Calculated properties

Within RPBE, a Ga dangling bond (backed by three N) near the interface of SiO2 on the polar faces of GaN (0.7 Å into the GaN from interface 1, the Ga face, (0001), of GaN against SiO2, total charge 0, reaction: among the atoms of Ga-F + H2O, a step that breaks Ga-O, Ga-F and O-H and forms Ga-O, Ga-O and F-H) (remark: one path at one site in one model; an end point may not be fully relaxed; may include a change elsewhere in the stack; the path dips below its end; not checked against measurements) is found to have a ΔE = E_final − E_initial of 1.24 eV.
the Si-Si bond-breaking attack of OH⁻(aq) on the Si(SiH3)F2-SiH3 cluster model of silicon (4 additional explicit water molecules, 1 M etchant, associative pathway, not the lowest path found) was studied in ωB97M-V/C-PCM//B3LYP-D4 (remark: this method missed its lab check), where its ΔG‡ at 25 °C (maximum rise in G from the reactants or any prior minimum) equals 41.6 kJ/mol.
CuZn in Pm-3m, #221 (tensile loading in the [111] direction, uniaxial stress state) was studied in DFT (r2SCAN), where its stiffness of the softest long-wavelength acoustic mode at a tensile strain of 2.5% equals 1.8 GPa.
A Zn atom (bonded to 4 O; 3.29 Å from the defect) at interstitial H (charge -1; as a hydroxyl; nearest metals Zn at 2.4 Å, Ga at 2.5 Å, Ga at 2.5 Å, Ga at 2.6 Å and Zn at 3.3 Å) in a-InGaZnO (In:Ga:Zn = 2:1:3) was studied in LAK on r²SCAN geometries (remark: such values missed their lab check; a learned potential made the glass; metals trap two of the electrons, and in HSE06 such forms are almost never as stable as charge +1; includes a lasting rearrangement of the glass), where its nuclear quadrupole coupling constant C_Q of ⁶⁷Zn equals 21.9 MHz.
Within rev-vdW-DF2, SiH3 adsorbed on (111)-oriented, Ni/Si-terminated NiSi after prior adsorption of 1.7 CH2CHCH2 per nm² (A = 1.16 nm²) is found to have a net adsorbate charge (Bader partitioning of the electron density) of -0.03 e, a ΔWF on adsorption of 0.10 eV and a highest-frequency harmonic mode of the adsorbate of 2128 cm^-1.
The hydrogen interstitial adjacent to the oxygen interstitial (H_{i}–O_{i}) in zinc-blende Si0.5Ge0.5 (ordered alloy, total magnetic moment 0 μB for q = +1 and 1 μB for q = 0, metastable configuration for q = +1) was studied in DD-r²SCAN (remark: one charge is never the lowest (negative U); such values missed their lab check), where its classical (Franck-Condon) emission energy for radiative electron capture at charge +1 equals 0.21 eV and its vertical optical transition energy for hole ionization at q = +1 equals 0.89 eV.
Sb interstitial in a-W39Si23N38 (relaxed from the largest voids, site-averaged) was studied in DFT (r2SCAN) (remark: a learned potential made the glass), where its net atomic charge of Sb from Bader analysis, saddle point of the easiest hop equals 0.33 e, its QTAIM atomic volume of Sb at the saddle point of the hop with the smallest migration barrier equals 21.6 Å³, its on-site magnetic moment of antimony at the saddle point of the lowest-activation-energy hop equals 0 μ_B and its nearest-neighbour distance of Sb at the saddle point of the lowest-barrier hop equals 2.40 Å.
The etch step (*C)2(*CH)CH + H2O(g) → (*C)(*CH)CH(OH) + *CH (H2O breaking the C-C back bond) on dimer-reconstructed diamond(100)-(2×1) capped with one H per dimer atom (in-plane cell area of 1.01 nm²) was studied in r²SCAN+rVV10, where its change in surface-normal dipole per cell at the TS vs. the pre-reaction surface (outward positive) equals -0.32 e Å and its change in outward dipole moment per cell from the initial surface to the adsorbed products equals 0.10 e Å.
A substitutional osmium impurity at the hafnium site (Os_{Hf}) in monoclinic hafnia (charge -3, spin 1/2, about C1 symmetry, nucleus: O with 3 Hf at 2.05 to 2.14 Å, 3.21 Å from the atom with the most spin) was studied in PBEsol on HSE06 geometries (remark: this charge is never the stable one), where its isotropic hyperfine parameter a for ¹⁷O equals -1.30 MHz, its A_dip(¹⁷O) (A∥ = A_iso + 2A_dip) equals -0.95 MHz, its nuclear quadrupole coupling constant of ¹⁷O equals 0.76 MHz and its net spin within the atom's Voronoi cell equals 0.006 electrons.
Within r²SCAN+rVV10, the short-circuited TiN(111)/Pca2_1-ZrO2(001)/TiN(111) heterostructure with each electrode terminated by its Ti plane (8 cation planes thick, rock-salt TiN strained to fit the film, abrupt single-domain model, polarization counted from cubic fluorite, with 1/2 O added for each outermost cation at its top interface) (remark: not checked against measurements) is found to have an areal energy difference ΔE/A (polarised up minus polarised down) of -0.05 J/m2 and a top-electrode voltage needed to cancel the built-in energy bias between the two polarities, to first order of 0.06 V.
Within RPBE, indium antimonide in F-43m, #216 (sheared along [1-10] on (111), cell otherwise free to relax) is found to have a true shear stress τ at γ = 21% of 2.53 GPa, a true shear stress τ at γ = 24.5% of 2.71 GPa, a true shear stress τ at γ = 28% of 2.84 GPa, a true shear stress τ at γ = 30% of 2.86 GPa, a true shear stress τ at γ = 31.5% of 2.86 GPa and a true shear stress τ at γ = 33.2% of 2.78 GPa.
An O atom (bonded to 1 In and 2 Zn; 3.18 Å from the defect) at an O vacancy (charge +2; the missing O was bonded to 1 In and 2 Ga; nearest metals Ga at 1.8 Å, In at 2.4 Å, Ga at 2.7 Å, Ga at 3.2 Å and In at 3.6 Å) in a-InGaZnO (In:Ga:Zn = 1:1:2) was studied in DFT (r2SCAN) (remark: not checked against measurements; a learned potential made the glass; without the cell's charged background, about 0.2 eV higher per unit of positive charge; with the core hole its sign may differ), where its initial-state O 1s core-level binding energy shift relative to the O average in the defect-free film equals -0.50 eV and its initial-state chemical shift of the O 1s XPS binding energy from the same atom's defect-free value equals 0.06 eV.
Within hybrid DFT (HSE06), the ruthenium interstitial (Ru_{i}) in tungsten(VI) oxide in P2_1/c, #14 (remark: a lower state may be missing; a less sure level; this method missed its lab check on levels) is found to have a ZPL of the conduction-band-to-defect transition (initial charge state +5) of 1.76 eV, a structural relaxation energy after a defect of charge +5 captures an electron of 0.72 eV, a ⟨ħω⟩ (e⁻ capture, initial q = +5) of 70 meV, a S (Huang–Rhys, lower bound) for e⁻ capture at q = +5 of 10.3, a classical barrier for electron capture by multiphonon emission at a center of charge +5 of 0.38 eV and a PL band maximum ħω_max for radiative capture of a CBM electron in charge state +5 of 1.04 eV.
tantalum migration along a Σ5 [001](210) symmetric tilt grain boundary of bcc-Mo was studied in RPBE (remark: the same calculation in r2SCAN missed its lab check; may depend on the cell's width), where its activation enthalpy of diffusion in the [001] direction, including any defect formation enthalpy equals 2.45 eV, its activation enthalpy of diffusion in the [1-20] direction, including any defect formation enthalpy equals 3.48 eV, its activation energy in the easiest direction minus the bulk value equals -1.56 eV and its lowest grain-boundary diffusion activation energy relative to bulk, including the segregation energy equals -1.69 eV.
Within hybrid DFT (HSE06), a substitutional silicon impurity at the gallium site adjacent to the phosphorus vacancy (Si_{Ga}–V_{P}) in zinc-blende gallium phosphide (charge -1, spin 1/2, about C1 symmetry, nucleus: Ga with 3 P at 2.39 to 2.41 Å, with the most spin) (remark: a lower, rearranged state exists; the isotropic part lacks core polarization) is found to have an A_iso(⁶⁹Ga) of 2343 MHz and a ⁶⁹Ga anisotropic hyperfine parameter b (A∥ = a + 2b) of 72.0 MHz.
Within HSE06 ΔSCF on r²SCAN+rVV10 geometries, a C atom (in C8H24N4Ta; bonded to 3 H and N; one of 8 alike) of the adsorbed product of the step O-H* + Ta(NMe2)5 → O-Ta(NMe2)4* + HNMe2 on hydroxylated wurtzite ZnO(0001) (5.6 bridging OH/nm²) (surface concentration Γ = 0.92 nm⁻²) (remark: its lab check passed, but had no case like this; the slab has an unscreened polarization field; the slab's own field lowers the top's lines by roughly 0.2 eV against the substrate's; the product may have lower forms) is found to have an E_B(C 1s) (adsorbate-free surface E_vac = 0, calibrated to one experimental line) of 288.27 eV.
Cleavage along a (0001) plane doped with Zn at Ru sites in ruthenium in P6_3/mmc, #194 (1 Zn per 4 primitive in-plane unit cells (planar density 3.95 × 10¹⁴ cm⁻²), electrically neutral cell, fracture plane between layers initially 2.13 Å apart) was studied in DFT (r2SCAN) (remark: this method missed its lab check; r2SCAN probably overstates the clean faces' magnetism), where its change in relaxed work of separation per Zn atom (bulk-to-surface segregation energy, negative if embrittling) equals -1.29 eV and its relative change in relaxed cleavage energy compared with the pristine crystal equals -14.2 %.
Within harmonic transition-state theory on RPBE//rev-vdW-DF2, the reaction Al(CH3)2(Cp)* → Al(CH3)2* + (Cp)* on Al-terminated Ni2Al3(10-11) (remark: an adsorbate's ring lies on the surface, and has nearly left its metal) is found to have a log10 of the forward rate coefficient in s⁻¹ at 200 °C of 13.0, a log10 of the forward rate coefficient in s⁻¹ at 300 °C of 13.1 and a log10 of the forward rate coefficient in s⁻¹ at 400 °C of 13.1.
Within HSE06 on r²SCAN geometries, an O atom (bonded to 2 In and 2 Ga at 1.86 to 2.26 Å) in indium gallium oxide (amorphous, 1 In per 2 Ga) (defect-free quenched configuration #4) (remark: such values missed their lab check; a learned potential made the glass) is found to have an oxygen-17 quadrupolar coupling C_Q of 3.12 MHz.
Within PBE0-D3(BJ)//ωB97X-D3(BJ), the gas-phase reaction CoCp2 + Si(NH2)4 → Co(NH2)Cp + Si(NH2)3(cyclo[CHCHCHCHCH]) (second reactant: a molecular model of an amino group; surface modeled: silicon nitride) (remark: not checked against measurements; DFT didn't confirm the whole path; the saddle lies below the separated products; another of the model's groups binds in the highest saddle, which may lie too low; part of the path wasn't followed, so the barrier may be higher) is found to have a transition-state enthalpy at 298 K (relative to the separated reactants, doublet path) of 116.7 kJ/mol.
Within rev-vdW-DF2, the reaction Ti(CH3)2Cp2* → Ti(CH3)Cp2* + CH3* on Si-terminated C54-TiSi2(111) precovered with 13.2 H per nm² (A = 1.82 nm²) (remark: this method missed its lab check on clean surfaces' barriers; the layer has a lower arrangement that the search missed; the surface itself rearranges; counts from the reactant's rearranged layer; the top may be too high, as its layer is in a higher form than the reactant's; the search may have missed a lower arrangement of the layer; may include a further rebuilding of the surface; any barrier to entering the layer is left out; only an estimate, as no saddle converged) is found to have an E_TS relative to the gas-phase reactant of 0.20 eV.
Within r²SCAN+rVV10, Mg_3 cluster on β-Si3N4(10-10) with 4.5 NH2 and 4.5 NH groups per nm² (putative global minimum, unreacted with the surface) (remark: this method missed its lab check; the flat form isn't level) is found to have an energy per atom to break the cluster up completely into isolated adatoms on the surface of 0.38 eV, an energy required to detach a single atom from the cluster onto the bare surface as an isolated adatom of 0.86 eV, an energy per atom above the bulk-metal reference of 1.08 eV and an average energy per atom needed to remove all atoms of the cluster from the surface to vacuum as free atoms of 0.74 eV.
Within r²SCAN ΔSCF, a Ga atom (with a share of the trapped electrons; neighbours O at 1.89, 1.89 and 1.95 Å; nearest metal Ga at 2.64 Å; 1.67 Å from the defect) at an O vacancy (charge 0; the missing O was bonded to 3 Ga; nearest metals Ga at 1.6 Å, Ga at 1.7 Å, Ga at 2.4 Å, Zn at 3.0 Å and Zn at 3.4 Å) in gallium zinc oxide (amorphous, 1 Ga per 1 Zn) (remark: not checked against measurements; a learned potential made the glass) is found to have a Ga 2p core-level binding energy shift relative to the Ga average in the defect-free film of -0.25 eV.
Within r²SCAN+rVV10 with HSE06 band edges, a substitutional niobium impurity at the cadmium site (Nb_{Cd}) in ordered Mg0.75Cd0.25Te in P-43m, #215 (ordered alloy, elemental reference states for all atomic chemical potentials) (remark: not checked against measurements) is found to have a formation energy with the Fermi level at midgap of 1.97 eV and a defect charge state q (E_F at midgap) of 1 e.